Computed values

Q: What does BEEF-vdW give for neutral Al on the Ni site (Al_Ni) in Al12 Ni1 in Im-3, no. 204 (Ni-rich case, periodic cell with 52 atoms)?
A: The E_form is 1.63 eV.

Task: estimate the TM result for In on the Sn site (In_Sn) (next to 3 Br and 3 I) in Br2 I4 Sn3 in P-3m1, no. 164 (1 of 12 replaced) (remark: doubtful: the moment doesn't fit the electron count, so bands are partly filled on this k-mesh).
Answer: theoretical widest band gap in the vicinity of the Fermi level 0.932 eV and theoretical energy of the lowest unoccupied state relative to the highest occupied state 0.000 eV